Calculated properties

- a-SiO2 in the dried state (surface concentration of free OH: 1.4/nm²) with Si sites that are strained and exposed, SiCl4 adsorbed, slab cell with a surface area of 1.45 nm²: transition-state theory on rev-vdW-DF2//r²SCAN+rVV10 (remark: not checked against measurements; one patch of a glass that a learned potential made; the slab has a lower form) Arrhenius activation energy of molecular desorption (250 °C) 0.37 eV, log10 of the rate constant of molecular desorption in s⁻¹ (150 °C) 11.4, log10 of the rate constant of molecular desorption in s⁻¹ (250 °C) 12.3, log10 of the rate constant of molecular desorption in s⁻¹ (350 °C) 12.9
- bare Ru(0001), HfCl4 adsorbed on a full inhibitor layer of diethyl sulfide (bound by Et2S → C2H5S* + C2H5*; 2.5 per nm²), less one molecule per cell,, 1.57 nm² cell: transition-state theory on optB88-vdW//r²SCAN+rVV10 (remark: not checked against measurements; with estimated vibrations) Arrhenius activation energy of molecular desorption (250 °C) 2.47 eV, log10 of the rate constant of molecular desorption in s⁻¹ (150 °C) -11.8, log10 of the rate constant of molecular desorption in s⁻¹ (250 °C) -6.2, log10 of the rate constant of molecular desorption in s⁻¹ (350 °C) -2.4
- amorphous HfO2 with 6.7×10¹⁴ OH/cm², tetrakis(dimethylamido)hafnium adsorbed on a full inhibitor layer of methanesulfonic acid (bound by MeSO3H + OH* → CH3SO3* + H2O; 4.2 per nm²), less one molecule per cell,, slab cell with a surface area of 1.19 nm²: transition-state theory on ωB97M-V//r²SCAN+rVV10 (remark: not checked against measurements; one patch of a glass that a learned potential made; the reference layer relaxed to a lower form; with estimated vibrations) Arrhenius activation energy of molecular desorption (250 °C) 0.89 eV, log10 of the rate constant of molecular desorption in s⁻¹ (150 °C) 8.4, log10 of the rate constant of molecular desorption in s⁻¹ (250 °C) 10.5, log10 of the rate constant of molecular desorption in s⁻¹ (350 °C) 11.9
- bare molybdenum(110), tetrakis(dimethylamido)titanium adsorbed, slab cell with a surface area of 1.12 nm²: transition-state theory on r²SCAN+rVV10 Arrhenius activation energy of molecular desorption (250 °C) 3.52 eV, log10 of the prefactor of molecular desorption in s⁻¹ (250 °C) 23.3, log10 of the rate constant of molecular desorption in s⁻¹ (150 °C) -18.6, log10 of the rate constant of molecular desorption in s⁻¹ (250 °C) -10.5, log10 of the rate constant of molecular desorption in s⁻¹ (350 °C) -5.1, log10 of the rate constant of molecular desorption in s⁻¹ (450 °C) -1.2
- amorphous Al2O3 with 7.2×10¹⁴ OH/cm², HfCl4 adsorbed on a full inhibitor layer of acetic acid (bound by AcOH + OH* → C2H3O2* + H2O; 5.4 per nm²), less one molecule per cell,, slab cell with a surface area of 1.11 nm²: transition-state theory on rev-vdW-DF2//r²SCAN+rVV10 (remark: not checked against measurements; one patch of a glass that a learned potential made; the reference layer relaxed to a lower form; the slab has a lower form; with estimated vibrations) Arrhenius activation energy of molecular desorption (250 °C) 1.44 eV, log10 of the rate constant of molecular desorption in s⁻¹ (150 °C) 1.0, log10 of the rate constant of molecular desorption in s⁻¹ (250 °C) 4.3, log10 of the rate constant of molecular desorption in s⁻¹ (350 °C) 6.5
- clean TiN (100) facet, (1-ethyl-1,4-cyclohexadiene)(ethylbenzene)ruthenium adsorbed, slab cell with a surface area of 1.16 nm²: transition-state theory on rev-vdW-DF2//r²SCAN+rVV10 (remark: not checked against measurements; a lower, reacted state exists; crowded by its periodic images) Arrhenius activation energy of molecular desorption (250 °C) 0.94 eV, log10 of the rate constant of molecular desorption in s⁻¹ (150 °C) 7.0, log10 of the rate constant of molecular desorption in s⁻¹ (250 °C) 9.2, log10 of the rate constant of molecular desorption in s⁻¹ (350 °C) 10.6, log10 of the rate constant of molecular desorption in s⁻¹ (450 °C) 11.6
- β-Si3N4(0001) with 6.0 × 10¹⁴ cm⁻² OH and 6.0 × 10¹⁴ cm⁻² NH, HfCl4 adsorbed on a full inhibitor layer of bis(dimethylamino)dimethylsilane (bound by SiMe2(NMe2)2 + H* → SiC4H12N* + C2H7N; 2.0 per nm²), slab cell with a surface area of 1.50 nm²: transition-state theory on optB88-vdW//r²SCAN+rVV10 (remark: not checked against measurements; the slab has a lower form; with estimated vibrations) Arrhenius activation energy of molecular desorption (250 °C) 0.85 eV, log10 of the rate constant of molecular desorption in s⁻¹ (150 °C) 7.9, log10 of the rate constant of molecular desorption in s⁻¹ (250 °C) 9.9, log10 of the rate constant of molecular desorption in s⁻¹ (350 °C) 11.2
- bare tungsten(110), triisobutylaluminium adsorbed, slab cell with a surface area of 1.48 nm²: transition-state theory on rev-vdW-DF2//r²SCAN+rVV10 (remark: this method missed its lab check on desorption) Arrhenius activation energy of molecular desorption (250 °C) 2.66 eV, log10 of the rate constant of molecular desorption in s⁻¹ (150 °C) -10.4, log10 of the rate constant of molecular desorption in s⁻¹ (250 °C) -4.4, log10 of the rate constant of molecular desorption in s⁻¹ (350 °C) -0.3, log10 of the rate constant of molecular desorption in s⁻¹ (450 °C) 2.6